formula; case; functional; remark; energy of the transition state less that on the clean surface, both relative to the gas [eV]
the reaction MoH2Cp2* → MoH2(Cp)* + (Cp)* on Mo(110) precovered with 1.7 (Cp) per nm²; 1.75 nm² cell; r²SCAN+rVV10//rev-vdW-DF2; "the same calculation in rev-vdW-DF2 missed its lab check on clean surfaces' barriers; the barrier may be far too high, as the path may not begin at the reactant's lowest pose; the clean surface was searched harder than the layer; the clean surface's value is doubtful"; 1.19
reaction Ir(EtCp)(cod)* → Ir(cyclo[C(CHCH3)CHCHCHCH])(cod)* + H* on Ir(111) precovered with 0.6 (EtCp) per nm²; 1.61 nm² cell, cod: 1,5-cyclooctadiene; r²SCAN+rVV10//rev-vdW-DF2; "the same calculation in rev-vdW-DF2 missed its lab check on clean surfaces' barriers; it binds differently on the clean surface"; 0.34
the reaction Rh(cod)(Cp)* → Rh(Cp)* + cod* on Rh(111) precovered with 3.8 NH per nm²; 1.57 nm² cell, cod: 1,5-cyclooctadiene; rev-vdW-DF2; "this method missed its lab check on clean surfaces' barriers; DFT didn't follow the whole path; it binds differently on the clean surface; the clean surface's value is doubtful"; 0.76
reaction Ru(CH2CHCHCH2)(PhEt)* → Ru(CH2CHCHCH2)* + PhEt* on Ru(0001) precovered with 3.8 NH per nm²; 1.59 nm² cell, PhEt: ethylbenzene; rev-vdW-DF2; "this method missed its lab check on clean surfaces' barriers; the clean surface was searched harder than the layer; the top lies below the separated reactants or products"; 1.15
reaction SiH4* → SiH3* + H* on Ni/Si-terminated NiSi(111) precovered with 1.9 (Cp) per nm²; lateral cell area: 1.54 nm²; rev-vdW-DF2; "this method missed its lab check on clean surfaces' barriers; the surface itself rearranges; the clean surface's cell may differ in width; the clean surface's value is doubtful; it binds differently on the clean surface"; -0.17
reaction Ni(CH2CHCH2)(Cp)* → Ni(cyclo[CCHCHCHCH])(CH2CHCH2)* + H* on Al/Ni-terminated NiAl(110) precovered with 0.6 Ni(Cp) per nm²; lateral cell area: 1.64 nm²; optB88-vdW//rev-vdW-DF2; "the same calculation in rev-vdW-DF2 missed its lab check on clean surfaces' barriers; DFT didn't follow the whole path; the clean surface's cell may differ in width"; -0.31